With BLYP, we obtain for a substitutional barium impurity at the strontium site (Ba(Sr)) in SrLaPd2As2 (#164) (1 in 4) (remark: doubtful: it includes the strain energy of another functional's geometry) a ΔE_sub of 0.09 eV.
With MACE-MPA-0+D3(BJ) (machine-learned potential), we obtain for a substitutional sulfur impurity at the oxygen site (S(O)) (next to 1 Cd and 5 Mg) in Mg3CdO4 (#65) (1 in 16) a ΔE_sub of 3.96 eV.
With DFT-PBEsol, we obtain for a substitutional tungsten impurity at the vanadium site (W(V)) in V2Pd9Al (#123) (1 in 8) a ΔE_sub of 0.77 eV.
Calculations on a substitutional iridium impurity at the niobium site (Ir(Nb)) in orthorhombic perovskite KNbO3 (1 in 6) with PET-OMat-S (machine-learned potential) yield a ΔE_sub of 7.62 eV.
Calculations on Sb substituting for Se (site 2 of 2) in Pb8SSe6Te (Cmmm) (1 in 12) with MS-PBEl (remark: doubtful: it includes the strain energy of another functional's geometry) yield a ΔE_sub of 1.71 eV.
Calculations on Ba substituting for K (site 1 of 2) in K2ScTlCl6 (R3) (1 in 8) with DFT (LDA) (remark: doubtful: it includes the strain energy of another functional's geometry) yield a ΔE_sub of -0.30 eV.
Calculations on Ge substituting for C in LaCo3CuC (P6/mmm) (1 in 6) with DFT-r2SCAN yield a ΔE_sub of 1.76 eV.
Calculations on a substitutional cesium impurity at the potassium site (Cs(K)) (site 1 of 2) in K2BaSnI6 (#146) (1 in 6) with DFT-HSE06 (remark: doubtful: it includes the strain energy of another functional's geometry) yield a ΔE_sub of -0.15 eV.
Calculations on a substitutional aluminum impurity at the zinc site (Al(Zn)) (site 5 of 6) in MgZn6Te7 (#160) (1 in 18) with DFT-PBEsol (remark: doubtful: it relaxed to a cell whose proportions differ from the given one's by over 8%) yield a ΔE_sub of 1.10 eV.
Calculations on a substitutional magnesium impurity at the tungsten site (Mg(W)) in WAl5 (#182) (1 in 8) with OFR2 (remark: doubtful: it includes the strain energy of another functional's geometry) yield a ΔE_sub of 2.10 eV.
With mBEEF, we obtain for a zinc dopant on a boron site in Tl3BO3 (P6_3/m) (1/4 substitution) (remark: doubtful: it includes the strain energy of another functional's geometry) a ΔE_sub of 4.40 eV.
Calculations on a substitutional tantalum impurity at the titanium site (Ta(Ti)) in ScHfTi2Sb2 (#107) (1 in 10) with DFT (LDA) (remark: doubtful: it includes the strain energy of another functional's geometry) yield a ΔE_sub of 0.55 eV.
With DFT-r2SCAN, we obtain for Ru substituting for Ir (4-fold site) in Mg2MnIr5B2 (P4/mbm) (1 in 20) (remark: not the ground state) a ΔE_sub of 0.47 eV.
Calculations on a substitutional tungsten impurity at the molybdenum site (W(Mo)) (site 2 of 3) in TiNbMo6 (#123) (1 in 24) with DFT-PBEsol yield a ΔE_sub of -0.08 eV.
With DFT (LDA), we obtain for a substitutional sulfur impurity at the chlorine site (S(Cl)) (site 2 of 2) in Ti2HgCl4 (#2) (1 in 16) (remark: doubtful: it includes the strain energy of another functional's geometry) a ΔE_sub of 1.06 eV.
With DFT (LDA), we obtain for a substitutional iodine impurity at the selenium site (I(Se)) (site 3 of 5) in Mo3VSe7Te (#8) (1 in 28) (remark: doubtful: it includes the strain energy of another functional's geometry) a ΔE_sub of 0.24 eV.
Calculations on Hf substituting for K in KAg2 (P63/mmc) (1 in 12) with DFT-HSE06 (remark: doubtful) yield a ΔE_sub of 2.16 eV.
With DFT-r2SCAN, we obtain for a substitutional aluminum impurity at the cadmium site (Al(Cd)) (site 5 of 5) in Cd5Zn2Se3Te4 (#1) (1 in 10) a ΔE_sub of 0.83 eV.
With rVV10, we obtain for a substitutional gold impurity at the titanium site (Au(Ti)) in 1T-TiS2 (#164) (1 in 9) a ΔE_sub of 5.33 eV.
With PET-OMAD-S (machine-learned potential), we obtain for Te substituting for As (next to 4 Al) in GaAl3N2As2 (P3m1) (1 in 8) a ΔE_sub of 0.75 eV.
Calculations on a substitutional carbon impurity at the silicon site (C(Si)) in Sr2AgGeSi2 (#69) (1 in 8) with DFT-HSE06 yield a ΔE_sub of 2.68 eV.
Calculations on a substitutional zinc impurity at the gallium site (Zn(Ga)) (4-fold site) in Ca2Ir4Ga3Al (#115) (1 in 12) with DFT-HSE06 yield a ΔE_sub of 0.85 eV.
With OFR2, we obtain for a substitutional rubidium impurity at the barium site (Rb(Ba)) in Ba2ScPd4Sb3 (#21) (1 in 6) (remark: doubtful: it includes the strain energy of another functional's geometry) a ΔE_sub of 1.87 eV.
With MACE-MPA-0 (machine-learned potential), we obtain for a substitutional germanium impurity at the indium site (Ge(In)) in LaInAl (#157) (1 in 9) a ΔE_sub of -0.07 eV.